DFT results

## Pd-Cu-Au compound Pd2CuAu [No. 166]
DFT (r2SCAN) results
unscreened Drude plasma frequency ħω_p: 6.20 eV
minimum unscreened plasma energy over polarizations: 5.89 eV
localized surface plasmon resonance quality factor −ε1/ε2 at 633 nm: 0.59
solar absorptivity of the opaque material: 32 %
T_vis of a 10 nm film: 26 %
hyperbolic window width: 0.00 eV

## magnesium rhodium silicide (MgRhSi) [No. 62]
DFT (r2SCAN) results
unscreened Drude plasma frequency ħω_p: 4.41 eV
minimum unscreened plasma energy over polarizations: 3.59 eV
lowest volume plasmon energy Ep: 18.36 eV
localized surface plasmon resonance quality factor −ε1/ε2 at 633 nm: 0.27
solar absorptivity of the opaque material: 44 %
T_vis of a 10 nm film: 31 %

## strontium iridium antimonide (Sr3Ir2Sb3) [No. 63]
r2SCAN+rVV10 results
unscreened Drude plasma frequency ħω_p: 2.98 eV
minimum unscreened plasma energy over polarizations: 1.85 eV
lowest volume plasmon energy Ep: 13.44 eV
solar absorptivity of the opaque material: 54 %
T_vis of a 10 nm film: 42 %
hyperbolic window width: 0.00 eV

## Nb-Rh-Pt compound NbRh2Pt6 [No. 136]
DFT (r2SCAN) results
unscreened Drude plasma frequency ħω_p: 4.97 eV
minimum unscreened plasma energy over polarizations: 4.82 eV
localized surface plasmon resonance quality factor −ε1/ε2 at 633 nm: 0.23
solar absorptivity of the opaque material: 29 %
T_vis of a 10 nm film: 12 %
hyperbolic window width: 0.00 eV

## Y-Zr-Ga compound YZr2Ga2 [No. 127]
DFT (r2SCAN) results
unscreened Drude plasma frequency ħω_p: 2.99 eV
minimum unscreened plasma energy over polarizations: 2.71 eV
lowest volume plasmon energy Ep: 15.38 eV
localized surface plasmon resonance quality factor −ε1/ε2 at 633 nm: 0.11
solar absorptivity of the opaque material: 47 %
T_vis of a 10 nm film: 38 %

## SnBi2Te [P4/nmm]
r2SCAN+rVV10 results
unscreened Drude plasma frequency ħω_p: 3.62 eV
minimum unscreened plasma energy over polarizations: 0.31 eV
lowest volume plasmon energy Ep: 14.43 eV
localized surface plasmon resonance quality factor −ε1/ε2 at 633 nm: 1.1
solar absorptivity of the opaque material: 21 %
T_vis of a 10 nm film: 16 %

## Ba-Ca-Ir compound Ba2Ca6Ir [No. 225]
DFT (r2SCAN) results
unscreened Drude plasma frequency ħω_p: 2.39 eV
lowest volume plasmon energy Ep: 4.55 eV
spectral width of the transmission window above the plasmon: 0.00 eV
localized surface plasmon resonance quality factor −ε1/ε2 at 633 nm: 0.38
solar absorptivity of the opaque material: 43 %
T_vis of a 10 nm film: 47 %

## scandium manganese phosphide (Sc6MnP2) [No. 189]
DFT (r2SCAN) results
unscreened Drude plasma frequency ħω_p: 1.75 eV
minimum unscreened plasma energy over polarizations: 1.37 eV
lowest volume plasmon energy Ep: 15.64 eV
solar absorptivity of the opaque material: 51 %
T_vis of a 10 nm film: 38 %
hyperbolic window width: 0.00 eV